Calculations on Bi₃Y₆SbAs₂ (C2/m) with DFT-HSE06 yield a theoretical band gap of 0.00 eV.
Calculations on TaZnAcO₅ (C2/c) with DFT-r2SCAN yield a field gradient Vzz (Zn) of 3.72 ×10²¹ V/m², a field gradient's asymmetry (Zn) of 0.00, a quadrupole coupling size (Zn) of 11.0 MHz, a highest NQR line (Zn) of 3.30 MHz, a field gradient Vzz (Ac) of 57.5 ×10²¹ V/m² and a field gradient's asymmetry (Ac) of 0.20.